{"formula": "Al(CH3CH(CH2)CH3)Cp adsorbed on Al/Sc-terminated Al3Sc(111)", "xc": "rev-vdW-DF2", "shortest aluminum-aluminum bond from adsorbate to surface [Å]": 2.62, "shortest Al–Sc bond length between adsorbate and surface [Å]": 2.84, "shortest C–Sc bond length between adsorbate and surface [Å]": 2.69, "r_max(Al–C), adsorbate-internal bonds [Å]": 2.08, "length of the longest C-C bond within the adsorbed species [Å]": 1.54}